1. gaseous Co(SiH3), name: (silyl)cobalt: binary-encounter-Bethe (BEB) theory on Hartree-Fock orbitals with an ωB97M-V threshold (remark: not checked against measurements; Hartree-Fock's electronic state may differ from DFT's) maximum total electron ionization cross section σ_max 8.08 Å², incident electron energy at maximum ionization cross section 58 eV